* wurtzite GaN with Y on 33.3% of the cation sites, (0001) film at -1% biaxial strain, one quasi-random Ga32Y16N48 cell: LDA (remark: not checked against measurements) static k value perpendicular to the c-axis at fixed strain 11.75, ε_∥(0) for E ∥ c at fixed strain 14.54